DFT results

interstitial O in amorphous In-Ga-Zn oxide (In:Ga:Zn = 1:3:6), mean over sites
functional: HISS
remark: a learned potential made the glass; not checked against measurements, and a related check on crystals missed
transition level below conduction band (0/-2): 1.57 eV
transition level above valence band (0/-2): 1.95 eV

gas-phase dissociation V(O)Me → VO + CH3
functional: ωB97M-V//ωB97X-D3(BJ)
remark: not checked against measurements
bond dissociation energy at 0 K: 2.41 eV

aqueous cleavage of the Si-O bond of Si(OH)2-O in the ring Si(OH)2O(Si(OH)2O)2 (a cluster model of strained SiO2) by water (helped by H3PO4), 3 additional explicit waters, etchant concentration 1 mol/L, direct mechanism with no adduct formation, alternative to the lowest-energy path located
functional: ωB97M-V/C-PCM//B3LYP-D4
remark: this method missed its lab check
Gibbs energy barrier at 25 °C (largest rise from the reactants or any minimum reached first): 89.6 kJ/mol

TiO2:Al,Ta (rutile, 1 Al_Ti + 1 Ta_Ti in 8 f.u.), lowest-energy arrangement identified, zero stress, space group Cm (No. 8), axes of the ideal rutile cell with a ≤ b
functional: DFT (LDA)
remark: not checked against measurements
lattice constant a: 4.551 Å
lattice constant b: 4.551 Å
lattice constant c: 2.929 Å
volume per formula unit: 30.33 Å³
largest deviation of a cell angle from 90°: 0.3 degrees

silicon adsorption system on fcc iridium (111) with one adsorbed atom per cell, in-plane cell area 102 Å²
functional: LAK + Boltzmann transport
remark: the same calculation in r2SCAN missed its lab check
diffuseness 1 - p of electron scattering (share of drift momentum lost, 0 if specular): 0.676
added resistivity times thickness per surface of a thick film: 4.00 μΩ cm nm
diffuse-scattering cross-section per defect: 20.3 Å²
rise in resistivity times thickness over the clean surface's, scaled to one defect per nm²: 1.20 μΩ cm nm

zinc blende GaN with In on 50% of the cation sites, stress-free, one quasi-random Ga24In24N48 cell
functional: DFT (LDA)
remark: not checked against measurements
lattice constant a: 4.695 Å

Sr-substituted polar orthorhombic Hf0.5Zr0.5O2 with Sr on 3.12% of cation sites and 1.56% of the O sites vacant to compensate it, biaxially strained (-3%) (111) film, one Zr16Hf15SrO63 special quasi-random supercell, monodomain state, direction 1 the long axis and direction 3 the polar axis, with P measured from fluorite
functional: r²SCAN+rVV10
remark: not checked against measurements
piezoelectric constant e33: -2.61 C/m²
piezoelectric constant e31: -1.16 C/m²
piezoelectric constant e32: -2.24 C/m²
piezoelectric constant e15: -0.12 C/m²
piezoelectric constant e24: 0.70 C/m²

nitrogen substituting for oxygen in amorphous InGaZnO4 generated with a cooling rate of 3 K/ps, O site with d(O–Zn) = 1.99 Å and d(O–In) = 2.03, 2.05 Å in the defect-free cell, ε_F at CBM, μ = ½E(N2) and ½E(O2)
functional: DFT-HSE06
remark: a learned potential made the glass; not checked against measurements, and a related check on crystals missed; one site in one model
formation energy (charge +1): 5.76 eV
formation energy (charge -1): 3.80 eV

gaseous ZnF(OH), name: fluoro(hydroxo)zinc
functional: ωB97X-D3(BJ)
zero-point energy: 0.397 eV

bare Cu(111) surface, one impact of a neutral 50 eV Ar atom, 0° off-normal, 0 K slab, initial line of flight 0.71 and 1.90 Å from two Cu atoms of the top layer, depth z positive into the slab from the outermost host atom
functional: r²SCAN molecular dynamics
remark: one trajectory, not a mean
kinetic energy of the slab (at 160.7 fs): 12.93 eV

α-cristobalite SiO2(101) (4.9 single silanols per nm²) with adsorbed HfF4, adsorbed as the whole molecule, 0.61 per square nanometre
functional: r²SCAN+rVV10
deformation energy of the surface: 0.45 eV
deformation energy of the adsorbate: 0.71 eV
interaction energy of the deformed adsorbate and surface: -2.85 eV
nonlocal dispersion term of the adsorption energy: -0.24 eV
zero-point energy change on adsorption: 0.03 eV
highest harmonic wavenumber of the adsorbate: 698 cm-1

As-site-doped GaAs (F-43m) with 8.1×10²⁰ Si atoms per cm³ (3.7% of that sublattice), periodically repeated neutral dopants, lattice constants fixed at the undoped r2SCAN values, no SOC
functional: LAK on r²SCAN geometries
remark: not checked against measurements
Fermi level below the valence band edge: 0.245 eV
Fermi level below the conduction band edge: 1.604 eV

ZrO2 in the polar orthorhombic Pca2_1 structure with Al replacing 3.12% and Gd replacing 3.12% of the cations, charge-balanced by vacancies on 1.56% of the O sites, σ = 0, Zr30AlGdO63 SQS (one configuration), homogeneous P reversal through Pbcm, O anions traversing the metal planes
functional: r²SCAN+rVV10
mean travel of the anions relative to the cations: 0.755 Å
effective charge of an anion over its travel: -2.00 e

wurtzite aluminum nitride, Mg_{Al} defect, -1 charge state, 1 × 10²⁰ defects per cm³, excluding phonon scattering by free carriers
functional: PBEsol (partly with r²SCAN force constants) + T-matrix and Boltzmann transport
remark: the same calculation in r2SCAN missed its lab check on dopants that give free carriers; the defect's scattering is probably a little low
mean phonon-defect scattering rate (2 THz): 0.092 ns⁻¹
mean phonon-defect scattering rate (3 THz): 0.49 ns⁻¹
mean phonon-defect scattering rate (4 THz): 1.7 ns⁻¹
mean phonon-defect scattering rate (6 THz): 23 ns⁻¹
mean phonon-defect scattering rate (8 THz): 33 ns⁻¹
mean phonon-defect scattering rate (12 THz): 23 ns⁻¹

SiI4(s), molecular crystal, space group Pa-3, 8 formula units per primitive cell
functional: rev-vdW-DF2
density: 4.310 g/cm³
lattice constant: 11.819 Å
lowest optical phonon wavenumber at Γ: 19 cm-1

bare Mo(110) surface, reaction C5H7O2* + H2 → Hacac + H* at a full inhibitor layer of acetylacetone (enol) (bound by Hacac → C5H7O2* + ½ H2; 3.3 per nm²), in-plane cell area 1.54 nm²
functional: r²SCAN+rVV10
remark: this method missed its lab check on layers' densities and losses
activation barrier (from the adsorbed state): 0.68 eV
transition-state energy (relative to the separated reactants): 0.63 eV
reaction energy (from the separated reactants to the adsorbed products): 0.28 eV
reaction energy (from the separated reactants to the separated products): 1.30 eV
desorption energy of the gaseous product: 1.02 eV

diamond cubic silicon, (Te_{Si} + Va_{Si}) complex, charge -1, spin 1/2, about Cs symmetry, nucleus: Si with 4 Si at 2.36 to 2.39 Å, 4.05 Å from the atom with the most spin, mean of 2 alike
functional: DD-PBE0 on HSE06 geometries
net spin on the atom (in its Voronoi cell): 0.031 electrons

orthorhombic antipolar ZrO2 (space group No. 61, Pbca) containing silicon on 9.38% of its cation sites, σ = 0, single SQS configuration, Zr29Si3O64
functional: HSE06 on r²SCAN+rVV10 geometries
remark: not checked against measurements
calculated band gap (counting any defect levels): 5.06 eV

bare Pt(111) surface, one impact of a neutral 6.8 eV Xe atom, 30° off normal, 0 K slab, initial line of flight 1.38 and 1.12 Å from two Pt atoms of the top layer, depth z positive into the slab from the outermost host atom
functional: r²SCAN molecular dynamics
remark: one trajectory, not a mean
kinetic energy of the slab (at 1.3 fs): 0.00 eV
kinetic energy of the slab (at 24 fs): 0.00 eV
kinetic energy of the slab (at 44.4 fs): 0.00 eV
kinetic energy of the slab (at 65 fs): 0.01 eV
kinetic energy of the slab (at 87.8 fs): 0.34 eV
kinetic energy of the slab (at 93.5 fs): 0.72 eV

perovskite CaTiO3 with 1 Mg for Ti and 2 Ta for Ti in 8 formula units, lowest arrangement found, stress-free, space group P1
functional: r²SCAN+rVV10
remark: not checked against measurements
share of O in the valence band edge: 0.94
share of Ti in the conduction band edge: 0.93

amorphous ternary oxide containing gallium and zinc in a mole ratio of 1 to 5, O atom (bonded to 4 Zn at 1.91 to 2.05 Å), defect-free quenched configuration #1
functional: LAK on r²SCAN geometries
remark: such values missed their lab check; a learned potential made the glass
quadrupole coupling C_Q of ¹⁷O: 1.71 MHz

bare Ru(0001), ordered monolayer of the thiol C11H22S (R-SH → RS* + ½ H2, R = undec-10-enyl), 5.29 molecules per nm², 1 per cell
functional: r²SCAN+rVV10 on rev-vdW-DF2 geometries
remark: not checked against measurements
reaction energy per molecule (from the uncoated surface and the gas, negative if favourable): -3.09 eV
work function of the uncoated surface: 5.16 eV

t-phase HfO2 (space group P42/nmc) with 6.25 cation% Y and 6.25 cation% Ta, in-plane lattice fixed to the polar phase's (001) plane at -2% biaxial strain, most stable orientation of this phase, one Hf28Y2Ta2O64 special quasirandom structure
functional: DFT-PBEsol
remark: not checked against measurements; the tetragonal cell is distorted, and is tetragonal only on average
mean optical permittivity: 5.10

the aqueous cleavage of the Si-N bond of Si(OH)3-NHSiH3 (a cluster model of silicon nitride) by water (helped by H2SO4), 3 further explicit waters, etchant at 1 mol/L, its parts already together, associative path
functional: ωB97M-V/C-PCM//B3LYP-D4
remark: this method missed its lab check; in ωB97M-V/SMD it lies below a neighboring minimum, so is no barrier from that side
Gibbs energy of the first transition state relative to the separated reactants (Si-O forms, 25 °C): 12.4 kJ/mol

ZrCl4 on hydroxylated monoclinic HfO2(-111) with 2.3 terminal and 2.3 bridging OH per nm², adsorbed as the whole molecule, 0.76 per square nanometre
functional: r²SCAN+rVV10
remark: at best metastable, as a reacted form is lower in r2SCAN+rVV10; a bond of the surface opens
net Bader charge on the adsorbate: -0.18 e
vacuum level shift on adsorption: 0.75 eV

isolated system of one neutral aluminum atom and one neutral antimony atom, lowest-energy spin-unrestricted solution found
functional: scalar-relativistic MP2
remark: unlike r2SCAN's
net number of unpaired spins (2.2 Å apart): 0.00

zincite (zinc oxide), Fe_{i} defect
functional: DFT-HSE06
remark: this charge state isn't settled
distance from the Fe atom to its nearest neighbour, O (charge +3): 1.83 Å
distance from the Fe atom to its nearest neighbour, O (charge +2): 1.87 Å

3-atom Ru cluster on bare Ti-terminated TiN(111), lowest-energy structure found, unreacted with the surface
functional: DFT-PBEsol
remark: the same calculation in r2SCAN+rVV10 missed its lab check; includes a change of the slab's own moment; the program warned about an electronic state; the slab's magnetism may be an artefact
binding energy per atom against isolated adatoms (positive if bound): 0.01 eV
energy to detach one atom as an isolated adatom: 0.05 eV

amorphous Si3N4 with 4.3 NH2 and 4.3 NH per nm², bis(cyclopentadienyl)ruthenium adsorbed on a full inhibitor layer of acetic acid (bound by AcOH + NH2* → C2H3O2* + NH3; 4.3 per nm²), less one molecule per cell,, 1.16 nm² cell, gas at 10 Pa
functional: transition-state theory on rev-vdW-DF2//r²SCAN+rVV10
remark: not checked against measurements; one patch of a glass that a learned potential made; the slab has a lower form; with estimated vibrations
log10 of the equilibrium fractional coverage by the intact molecule, ignoring reactions (250 °C): -6.6

rearranged form of bare β-Ga2O3(010), after replacing 7.3 O per nm² by S, 1.37 nm² slab cell
functional: r²SCAN+rVV10
remark: a rebuilt layer, which a real surface needn't reach
mean Bader charge (added S bonded to 3 Ga): -0.87 e
mean S-Ga bond length (added S bonded to 3 Ga): 2.341 Å

hydroxylated (-111) surface of monoclinic ZrO2 with 4.5 bridging OH groups per nm², surface Zr atom (bonded to 6 O, and to F of the adsorbate; 1.4 Å below the adsorbate-free surface's top heavy atom; one of 2 alike) beside reacted F2 (split into 2 × F (on Zr)), coverage = 0.75/nm2
functional: PBEsol ΔSCF on r²SCAN+rVV10 geometries
remark: its lab check passed, but had no case like this; other products may be lower; less sure for a transition metal in a compound
core-level Zr 3d5/2 binding-energy shift (relative to the substrate's own line): 0.20 eV

surface dissociation step CH3CCHC* + * → CH2CCHC* + H* on Ni/Si-terminated NiSi(111)
functional: harmonic transition-state theory on optB88-vdW//rev-vdW-DF2
remark: the same calculation in rev-vdW-DF2 missed its lab check on barriers
log10 of the forward rate constant in s⁻¹ (200 °C): -1.6
log10 of the forward rate constant in s⁻¹ (300 °C): 0.8
log10 of the forward rate constant in s⁻¹ (400 °C): 2.4
log10 of the backward rate constant in s⁻¹ (300 °C, per site at unit coverages): 2.4